1. interstitial N in the Mo(100) subsurface, the most weakly bound atom of an adsorbed layer of 10.1 N atoms/nm² (8 per cell), with the others left on the surface, most stable site 2.15 to 4.3 Å deep: rev-vdW-DF2 ν_min(N) (lowest of 3 modes, fixed host) 419 cm-1, N local vibrational mode (LVM) frequency, middle of three, host frozen 430 cm-1, largest of the three nitrogen vibration frequencies in the rigid-lattice approximation 720 cm-1